Computed values

crystal	symmetry	method	elastic shear modulus [GPa]	Young's modulus E [GPa]	Poisson ratio	ρ [g cm⁻³]	inverse volume compressibility [GPa]	A^U	measured
NiCu intermetallic	P4/nmm	r2SCAN	77.9	205	0.32	9.26	189	1.1	Cu0.5Ni0.5 (alloy, Fm-3m): Young's modulus = 200 GPa (film, homogeneous annealed foil, (111) texture, in-plane, microtensile test)